Q: What does PBEsol on HSE06 geometries give for Al on Ga's site next to Fe on Ga's site in wurtzite GaN (P63mc) (charge 0, spin 5/2, about C1 symmetry, nucleus: Ga with 4 N at 1.94 to 1.95 Å, 3.18 Å from the atom with the most spin, the higher in isotropic coupling's size of 2 such)?
A: The quadrupole coupling eQVzz/h of ⁶⁹Ga is -2.54 MHz and the net spin on the atom (in its Voronoi cell) is 0.014 electrons.